[harmonic transition-state theory on rev-vdW-DF2] SiCl2CH2CHCH2* dissociation to SiClCH2CHCH2* + Cl* on the CoSi2(110) surface exposing both Co and Si (remark: this method missed its lab check on barriers; the surface itself rearranges): log10 of the backward rate constant in s⁻¹ (300 °C, per site at unit coverages) = 12.6
[PBEsol ΔSCF on r²SCAN+rVV10 geometries] fluorinated (001)-oriented m-HfO2 slab with 7.6 bridge-bonded F atoms per nm², N atom (bonded to 2 C and Hf, and to Hf of the surface; one of 2 alike) of intact adsorbed Hf(NMe2)4, areal coverage of 0.95 per square nanometer (remark: not checked against measurements; one of several forms of this termination; the surface is metastable, as it has a lower form): core-level N 1s binding-energy shift (relative to N bonded to 2 C and Hf in gaseous Hf(NMe2)4) = 0.58 eV
[r²SCAN] polar orthorhombic (Pca21) HfO2 with Mg on 6.25% of the cation sites and compensating vacancies on 3.12% of the O sites, ε = 0% (biaxial), (111) film, Hf30Mg2O62 SQS supercell, uniform P reversal, oxygen moving across the cation planes via a Pbcm structure (remark: the same calculation in r2SCAN+rVV10 missed its lab check; real films switch at far lower fields): intrinsic coercive field from the path's steepest slope (forward) = 22.5 MV/cm, intrinsic coercive field from the path's steepest slope (backward) = 18.3 MV/cm
[r²SCAN on r²SCAN+rVV10 geometries] uncovered (111) face of Y2O3 in its bixbyite form, surface Y atom (bonded to 5 O, and to Br of the adsorbate; 0.9 Å below the adsorbate-free surface's top heavy atom; one of 3 alike) beside reacted HBr (split into Br (on Y) and H (on O)), areal coverage of 0.52 per square nanometer (remark: other products may be lower): Bader charge of Y (ground state) = 2.20 e, Bader charge of Y (with the core hole, counting its charge) = 2.50 e, range of the initial-state Y 3d5/2 shifts over the like atoms (highest less lowest) = 0.16 eV
[PBE0-D3(BJ)//ωB97X-D3(BJ)] the gas-phase oxygen transfer PtCl2(CO)2 + N2O → PtOCl2(CO)2 + N2 (remark: the same calculation in ωB97M-V missed its lab check on activation energies; a lower saddle may exist; strong spin-orbit coupling is left out; a far lower saddle may exist): activation enthalpy at 298 K (from separated reactants, triplet path) = 307.8 kJ/mol
[r²SCAN] amorphous phase of In-Ga-Zn-O with 4:1:1 cation stoichiometry, O atom (bonded to 3 In; 2.73 Å from the defect) at an O vacancy (charge 0; the missing O was bonded to 4 In; nearest metals In at 1.8 Å, In at 2.0 Å, In at 2.4 Å, In at 2.7 Å and In at 3.6 Å) (remark: not checked against measurements; a learned potential made the glass; it may ionize in a larger cell; with the core hole its sign may differ): initial-state O 1s binding-energy shift (relative to its element's mean in the defect-free film) = -0.25 eV, initial-state O 1s binding-energy shift (relative to the same atom without the defect) = -0.04 eV
[PBEsol on r²SCAN+rVV10 geometries] short-circuited Mo(110)/Hf0.5Zr0.5O2(001)/Mo(110) capacitor with a polar Pca2_1 film, 8 cation planes thick, ordered alloy, bcc Mo strained to fit the film, abrupt single-domain model, polarization counted from cubic fluorite, with Hf in place of all the outermost cations at its top interface, polarized toward the top interface (remark: not checked against measurements): out-of-plane electric field in the film (negative if it opposes the polarization) = -0.2 MV/cm
[r²SCAN+rVV10//rev-vdW-DF2] Al(CH3)3* ⟶ Al(CH3)2* + CH3* on Al/Ir-terminated IrAl(110) with a prior CH3 areal density of 7.8 per nm², supercell area of 1.02 nm² (remark: this method puts whole depositions too far uphill; an adsorbed state may be short-lived): reaction energy (each species adsorbed separately) = 0.60 eV
[HSE06 on r²SCAN+rVV10 geometries] tetragonal (P42/nmc) HfO2 with Gd on 6.25% of the cation sites and compensating vacancies on 1.56% of the O sites, clamped to the polar phase's (111) plane at -1% biaxial strain, in its own lowest orientation, one quasi-random Hf30Gd2O63 cell (remark: the same calculation in r2SCAN+rVV10 missed its lab check; the tetragonal cell is distorted, and is tetragonal only on average): energy relative to the polar Pca21 film = 22.5 meV per formula unit
[PBEsol] β-Si3N4(0001) with surface densities of 6.0 nm⁻² for NH2 and 6.0 nm⁻² for NH, band of the C-H stretch of CH bonded to two C and Ru (the lower in wavenumber of 2 such; 2 modes per cell) at the reacting site after the step Ru(chd)(CO)3 → Ru(chd)(CO)2* + CO (chd = 1,3-cyclohexadiene), 1.5 nm² surface cell (remark: not checked against measurements; the product may have lower forms): infrared intensity (per cell, field normal to the surface) = 0.3 km/mol
[ωB97X-D3(BJ)] reactant complex of the gas-phase abstraction Ru(cod)(CO)3 + CH3 → Ru(cyclo[CH2CH2CHCHCH2CHCHCH])(CO)3 + CH4, doublet; cod: 1,5-cyclooctadiene: C-H distance (bond that the reaction breaks) = 1.10 Å, C-H Mayer bond order (bond that the reaction breaks) = 0.94, C-H distance (bond that the reaction forms) = 3.05 Å, C-H Mayer bond order (bond that the reaction forms) = 0.00
[r²SCAN] amorphous indium zinc oxide with an atomic In:Zn ratio of 5:1, O atom (bonded to 2 In and 1 Zn; 2.50 Å from the defect) at interstitial H (charge -1; as H on metal; nearest metals In at 1.8 Å, In at 1.9 Å, Zn at 2.2 Å, Zn at 3.5 Å and In at 3.5 Å) (remark: such values missed their lab check; a learned potential made the glass; usually not the lowest form at this charge): quadrupole coupling C_Q of ¹⁷O = 2.98 MHz, field-gradient asymmetry η = 0.80